Calculations on tetrakis(dimethylamido)hafnium adsorbed on a full inhibitor layer of isopropanol (bound by iPrOH + OH* → C3H7O* + H2O; 5.0 per nm²) on amorphous HfO2 surface bearing 6.7 OH groups per nm² (1.19 nm² cell) with transition-state theory on HSE06-D3(BJ)//r²SCAN+rVV10 (remark: not checked against measurements; one patch of a glass that a learned potential made; with estimated vibrations) yield a log10 of the first-order rate constant for molecular desorption in s⁻¹ at 150 °C of 11.2 and a log10 of the first-order rate constant for molecular desorption in s⁻¹ at 250 °C of 12.7. With rev-vdW-DF2//r²SCAN+rVV10, we obtain for the reaction C2H5S* → C2H5* + S* at a full inhibitor layer of diethyl sulfide (bound by Et2S → C2H5S* + C2H5*; 2.5 per nm²) on bare Ru(0001) (1.57 nm² cell) (remark: r2SCAN+rVV10 missed its lab check on layers' densities and losses; the products may lie far above their lowest places) a reaction energy ΔE, products in the adsorbed state of -0.35 eV. Calculations on Mo(CO)6 adsorbed on a full inhibitor layer of butanoic acid (bound by nPrCOOH → C4H7O2* + ½ H2; 5.6 per nm²), less one molecule per cell, on pristine (100) surface of TiN (1.78 nm² cell, gas at 10 Pa) with transition-state theory on optB88-vdW//r²SCAN+rVV10 (remark: not checked against measurements; with estimated vibrations) yield a log10(θ) at adsorption-desorption equilibrium for the intact molecule, 250 °C, reactions ignored of -8.1. Calculations on the reaction O-H* + Ru(EtCp)(dmpd) → O-Ru(dmpd)* + EtCpH (Ru(EtCp)(dmpd) = (2,4-dimethylpentadienyl)(ethylcyclopentadienyl)ruthenium) on β-Si3N4(0001) with surface group densities of 6.0 nm⁻² (OH) and 6.0 nm⁻² (NH) (1.50 nm² cell, gas at 10 Pa) with transition-state theory on rev-vdW-DF2//r²SCAN+rVV10 (remark: this method missed its lab check on sticking probabilities; the slab has a lower form) yield a log10[k(250 °C)/s⁻¹] for the adsorbed precursor state reacting of -2.1. With rev-vdW-DF2//r²SCAN+rVV10, we obtain for the reaction O-H* + Ru(PhEt)(Et-chd) → O-Ru(PhEt)(Et-chd·H)* (Ru(PhEt)(Et-chd) = (1-ethyl-1,4-cyclohexadiene)(ethylbenzene)ruthenium) on amorphous MoO3 with 4.1 OH per nm² (a model of molybdenum's native oxide) (1.46 nm² cell) (remark: not checked against measurements; one patch of a glass that a learned potential made) a reaction energy to the adsorbed products relative to the separated reactants (annealed surface) of -1.50 eV. With rev-vdW-DF2//r²SCAN+rVV10, we obtain for the reaction O-[C3H9Si]* + AlH3(NMe3) → O-AlH2(NMe3)* + [C3H9Si]H (AlH3(NMe3) = trihydrido(trimethylamine)aluminium) at a full inhibitor layer of (dimethylamino)trimethylsilane (bound by SiMe3(NMe2) + H* → SiC3H9* + C2H7N; 0.7 per nm²) on methylated a-SiO2 (SiOCH model) with 2.8 Si-CH3 and 1.4 OH per nm² (1.45 nm² cell) (remark: not checked against measurements; an unconfirmed saddle; one patch of a glass that a learned potential made; the slab may have a lower form) an apparent activation energy relative to the separated reactants of 0.36 eV and a barrier height measured from the adsorbed state of 0.85 eV. Calculations on the reaction Si-H* + HfCp(NMe2)3 → Si-Hf(C5H5)(NMe2)2* + HNMe2 (HfCp(NMe2)3 = (cyclopentadienyl)tris(dimethylamido)hafnium) on Si(110):H with one Si–H bond per top-layer atom (1.25 nm² cell) with r²SCAN+rVV10 (remark: this method missed its lab check on barriers; a higher saddle may lie on the way) yield a barrier height measured from the adsorbed state of 0.66 eV and an apparent activation energy relative to the separated reactants of 0.05 eV. With transition-state theory on r²SCAN+rVV10, we obtain for tricarbonyl(trimethylenemethane)ruthenium adsorbed on a full inhibitor layer of HCOOH (bound by HCOOH → CHO2* + ½ H2; 6.7 per nm²), less one molecule per cell, on bare Cu(111) (1.48 nm² cell, gas at 10 Pa) (remark: not checked against measurements; with estimated vibrations) a log10(θ) at adsorption-desorption equilibrium for the intact molecule, 250 °C, reactions ignored of -6.9. With transition-state theory on rev-vdW-DF2//r²SCAN+rVV10, we obtain for the reaction [C4H9S]* + Al(iBu)3 → iBu* + [C4H9S]Al(iBu)2 (Al(iBu)3 = triisobutylaluminium) at a full inhibitor layer of butanethiol (bound by BuSH → C4H9S* + ½ H2; 6.1 per nm²), less one molecule per cell, on bare W(110) (1.48 nm² cell, gas at 10 Pa) (remark: not checked against measurements; from a constrained structure, not a true saddle; the final products' energy is unknown; the reference layer relaxed to a lower form; with estimated vibrations) a log10(r_net / s⁻¹) per site at 150 °C, competing reactions neglected of -51.7, a log10(r_net / s⁻¹) per site at 250 °C, competing reactions neglected of -42.5 and a log10(r_net / s⁻¹) per site at 350 °C, competing reactions neglected of -36.3. With transition-state theory on optB88-vdW//r²SCAN+rVV10, we obtain for bis(ethylcyclopentadienyl)ruthenium adsorbed on a full inhibitor layer of aniline (bound by aniline → C6H6N* + ½ H2; 3.9 per nm²), less one molecule per cell, on (2×1)-O/Mo(110) with 1/2 ML of O at 3-fold sites (1.82 nm² cell, gas at 10 Pa) (remark: not checked against measurements; with estimated vibrations) a log10(θ) at adsorption-desorption equilibrium for the intact molecule, 250 °C, reactions ignored of -5.8. Calculations on the reaction O-[C6H11]* + MoCl5 → O-MoCl4* + [C6H11]Cl at a full inhibitor layer of 3-hexyne (bound by hexyne + H* → C6H11*; 2.7 per nm²), less one molecule per cell, on W native oxide, modeled as a-WO3 with 4.1 OH/nm² (1.46 nm² cell, gas at 10 Pa) with transition-state theory on optB88-vdW//r²SCAN+rVV10 (remark: not checked against measurements; a higher saddle may lie on the way; from a constrained structure, not a true saddle; may be too low, as electrons probably enter the slab's coarsely sampled conduction band; one patch of a glass that a learned potential made; other bonds change too; with estimated vibrations) yield a log10(r_net / s⁻¹) per site at 250 °C, competing reactions neglected of -22.3, a log10(r_net / s⁻¹) per site at 400 °C, competing reactions neglected of -17.6 and a log10(r_net / s⁻¹) per site at 550 °C, competing reactions neglected of -14.6. Calculations on the reaction [C4H9O3P]H* + Hf(NMe2)4 → [C4H9O3P]Hf(NMe2)3* + HNMe2 (Hf(NMe2)4 = tetrakis(dimethylamido)hafnium) at a full inhibitor layer of butylphosphonic acid (bound by BuPO3H2 → PC4H10O3* + ½ H2; 5.4 per nm²) on bare Co(0001) surface (1.47 nm² cell) with rev-vdW-DF2//r²SCAN+rVV10 (remark: not checked against measurements; a structure isn't fully relaxed; from a constrained structure, not a true saddle) yield an apparent activation energy relative to the separated reactants of 4.39 eV and a barrier height measured from the adsorbed state of 4.90 eV.